First-principles data

At the DFT-r2SCAN level, a hole trapped by its own lattice distortion in gittinsite (CaZrSi2O7) shows an energy gain upon self-trapping of 0.98 eV, an energy level above the valence band maximum of 2.41 eV, a strain energy of the distorted lattice of 1.43 eV and a hopping barrier of 0.43 eV.
At the r2SCAN+rVV10 level, an excess electron self-trapped as a small polaron in monoclinic C4H5AgN2 (P21/c) shows an energy gain upon self-trapping of 0.44 eV, an Ec − Et of 1.28 eV, a strain energy of the distorted lattice of 0.84 eV and a hopping barrier of 0.37 eV.
At the DFT-r2SCAN level, an excess electron self-trapped as a small polaron in orthorhombic MgZn3O4 (Pmn21) (remark: no self-trapped carrier was found) shows an energy gain upon self-trapping of 0.00 eV.
At the r2SCAN+rVV10 level, an excess electron self-trapped as a small polaron in tetragonal Rb5LiO2Te (P4/mmm) (remark: no self-trapped carrier was found) shows an energy gain upon self-trapping of 0.00 eV.
According to r2SCAN+rVV10, a hole trapped by its own lattice distortion in monoclinic CsOH·3H2O (P21/c) has an energy gain upon self-trapping of 1.72 eV, an energy level above the valence band maximum of 4.01 eV and a strain energy of the distorted lattice of 2.29 eV.
According to DFT-r2SCAN, a hole trapped by its own lattice distortion in rhombohedral CaMgSe2 (R-3m) (remark: no self-trapped carrier was found) has an energy gain upon self-trapping of 0.00 eV.
According to DFT-r2SCAN, a self-trapped electron in AgBi4F13 (I-4) has an energy gain upon self-trapping of 1.21 eV, an Ec − Et of 3.61 eV, a strain energy of the distorted lattice of 2.40 eV and a hopping barrier of 0.81 eV.
According to DFT-r2SCAN, a self-trapped electron in Ca2(C2O4)Cl2·2H2O (C2/m) (remark: the carrier may be free) has an energy gain upon self-trapping of 1.14 eV, an Ec − Et of 2.39 eV and a strain energy of the distorted lattice of 1.25 eV.
According to DFT-r2SCAN, a self-trapped electron in BaMgO2 (P4/nmm) (remark: no self-trapped carrier was found) has an energy gain upon self-trapping of 0.00 eV.
According to DFT-r2SCAN, a self-trapped electron in MgZnO2 (Pmc21) (remark: no self-trapped carrier was found) has an energy gain upon self-trapping of 0.00 eV.
At the r2SCAN+rVV10 level, an excess electron self-trapped as a small polaron in tetragonal SiSe2 (I-42d) shows an energy gain upon self-trapping of 0.12 eV, an Ec − Et of 1.06 eV, a strain energy of the distorted lattice of 0.94 eV and a hopping barrier of 0.12 eV.
According to DFT-r2SCAN, a hole trapped by its own lattice distortion in trigonal GaAlN2 (P3m1) (remark: no self-trapped carrier was found) has an energy gain upon self-trapping of 0.00 eV.
According to r2SCAN+rVV10, an excess electron self-trapped as a small polaron in triclinic ScPSe3S (P-1) (remark: no self-trapped carrier was found) has an energy gain upon self-trapping of 0.00 eV.
At the r2SCAN+rVV10 level, a self-trapped hole in ScSiSe3 (R-3) shows an energy gain upon self-trapping of 0.15 eV, an energy level above the valence band maximum of 0.47 eV and a strain energy of the distorted lattice of 0.32 eV.
At the r2SCAN+rVV10 level, a hole trapped by its own lattice distortion in monoclinic Mg3Te2Se (Cc) shows an energy gain upon self-trapping of 0.09 eV, an energy level above the valence band maximum of 0.36 eV and a strain energy of the distorted lattice of 0.27 eV.
At the r2SCAN+rVV10 level, a self-trapped hole in BiInTeS2 (P21/m) shows an energy gain upon self-trapping of 0.03 eV, an energy level above the valence band maximum of 0.68 eV and a strain energy of the distorted lattice of 0.65 eV.